r2SCAN gives the (1 0 0) surface plane of orthorhombic perovskite LaVO3 (film 11.0 angstroms in thickness) (remark: not the ground state) a magnetic moment of 0.40 μB/atom.
PBEsol predicts that the (0 1 0) surface plane of MnFe3Co (Cmmm) (film 9.9 angstroms in thickness) has a magnetic moment of 1.88 μB/atom.
HSE06 gives LaRuSbO6 (P312) a magnetic moment of 0.22 μB/atom.
PBEsol+SOC gives Mn2As (F-43m) (remark: doubtful) a magnetic moment of 0.33 μB/atom.
r2SCAN predicts that the (1 0 0) surface plane of BaLaFeO4 (I4mm) (film 3.8 angstroms in thickness) has a magnetic moment of 0.71 μB/atom.
MS1 predicts that the (1 0 0) surface plane of Co2PtNi (I4/mmm) (film 7.2 angstroms in thickness) has a magnetic moment of 1.31 μB/atom.
PBEsol predicts that Ti2Cr2AlGa11 (Fmm2) has a magnetic moment of 0.22 μB/atom.
r2SCAN+D3(BJ)-ATM gives the (11-20) surface plane of VTlF2 (R-3m) (film 8.2 angstroms in thickness) a magnetic moment of 0.76 μB/atom.
HISS predicts that Sr4IrRuO8 (Cmmm) has a magnetic moment of 0.21 μB/atom.
r2SCAN gives a (001) slab of PtNi2 (about 11 Å thick, with cobalt in place of the outermost nickel) (remark: doubtful) a magnetic moment of 0.89 μB/atom.
HSE12s predicts that PbFCl-type NdSF has a magnetic moment of 1.00 μB/atom.
r2SCAN gives the (100) surface of RhAg2F8 (C2/m) (9.6 Å film) a magnetic moment of 0.22 μB/atom.
r2SCAN gives Zr2Ir2CoNiAl2 (P-4m2) a magnetic moment of 0.21 μB/atom.
PBEsol predicts that CoAu5Sn2 (Pm) has a magnetic moment of 0.09 μB/atom.
HSE03 predicts that the (11-20) surface plane of NbV2C2 (R-3m) (film 7.5 angstroms in thickness) has a magnetic moment of 0.17 μB/atom.
r2SCAN gives the (10-11) surface plane of Ti7Co6 (R-3m) (film 4.2 angstroms in thickness) (remark: doubtful) a magnetic moment of 0.29 μB/atom.
PBEsol gives the (100) surface of WFe2Ni (I-4m2) (3.6 Å film) a magnetic moment of 1.10 μB/atom.
r2SCAN predicts that the (1 0 0) surface plane of RbGdTe4 (P4/nbm) (film 10.1 angstroms in thickness) has a magnetic moment of 1.17 μB/atom.
r2SCAN+rVV10 gives ScTi5Co6 (Immm) a magnetic moment of 0.39 μB/atom.
r2SCAN gives the (1 1 0) surface plane of Cs2NaTiCl6 (Fm-3m) (film 7.3 angstroms in thickness) a magnetic moment of 0.10 μB/atom.
PBEsol+SOC gives MnIr4 (I4/m) (remark: not the ground state) a magnetic moment of 0.54 μB/atom.
PBEsol predicts that the (1 1 0) surface plane of rock-salt NpTe (film 4.3 angstroms in thickness) has a magnetic moment of 2.50 μB/atom.
r2SCAN predicts that the (110) surface of FePd4 (I4/m) (12.9 Å film) has a magnetic moment of 0.93 μB/atom.
optPBE-vdW gives a (110) slab of RuPtNi2Al2 (about 8 Å thick, with silver in place of the outermost aluminum) a magnetic moment of 0.06 μB/atom.
r2SCAN gives a (001) film of CaCrO3 (about 8 Å thick) (remark: not the ground state) a magnetic moment of 0.40 μB/atom.
r2SCAN predicts that the (1 0 0) surface plane of Fe5Ir (Cmmm) (film 6.1 angstroms in thickness) has a magnetic moment of 2.53 μB/atom.
r2SCAN predicts that the (11-20) surface plane of PtFeO2 (R-3m) (film 4.2 angstroms in thickness) has a magnetic moment of 0.99 μB/atom.
HSE06 gives the (11-20) surface plane of TlMnVCl6 (P312) (film 12.6 angstroms in thickness) a magnetic moment of 0.78 μB/atom.
LDA+U predicts that InCrO3 (Pnma) (remark: not the ground state) has a magnetic moment of 0.60 μB/atom.
r2SCAN predicts that the (0 1 0) surface plane of Co5Pt6Cu (Cmmm) (film 17.1 angstroms in thickness) has a magnetic moment of 1.07 μB/atom.
HSE06 gives the (1 0 0) surface plane of double perovskite Sr2FeReO6 (I4/m) (film 8.3 angstroms in thickness) (remark: doubtful) a magnetic moment of 0.43 μB/atom.
optB86b-vdW gives the (1 0 0) surface plane of Co3Si (I4/mmm) (film 7.1 angstroms in thickness) a magnetic moment of 0.79 μB/atom.